First-principles data

| Compound | Symmetry | Case | Theory | Result |
|---|---|---|---|---|
| Na4InBr5 | I4/m | - | r2SCAN+D4 | formation energy -1.69 eV per atom |
| theta-CuGa2 | - | (001) face, 17.3-Å-thick slab | r2SCAN+D3(BJ) | work function 4.80 eV |
| monoclinic BaAu3Si | C2/m | neutral Ba on the Au site (8-fold site), 30 atoms per supercell | GGA-PBEsol | density of states within about 0.4 eV of the Fermi level 0.413 states/eV per atom |
| Pt4PdNi3Ge8 | Cm | Co substituting for Ni (site 3 of 3), 1 in 6 | HSE | substitution energy 0.55 eV |